First-principles data

Q: What does DFT (r2SCAN) give for TiGeO₄ [I4̄m2] (-3.6% (110) biaxial strain) (remark: without LO-TO splitting)?
A: The maximum zone-center phonon frequency (no LO-TO splitting) is 788 cm-1.

Task: estimate the DFT (PBEsol) result for stannite-type Cu₂HgSiTe₄ (remark: without LO-TO splitting).
Answer: maximum zone-center phonon frequency (no LO-TO splitting) 348 cm-1